Computed values

[HSE06 on r2SCAN geometries] low-density a-InGaZnO4 (ρ = 5.53 g/cm³), Zn atom (bonded to 4 O; 3.83 Å from the defect) at interstitial H (charge -1; as a hydroxyl; nearest metals Ga at 2.4 Å, Zn at 2.5 Å, In at 3.1 Å, Ga at 3.4 Å and Zn at 3.6 Å) (remark: such values missed their lab check; a learned potential made the glass; metals trap two of the electrons, and in HSE06 such forms are almost never as stable as charge +1; includes a lasting rearrangement of the glass): ⁶⁷Zn quadrupole coupling constant (C_Q) = 16.7 MHz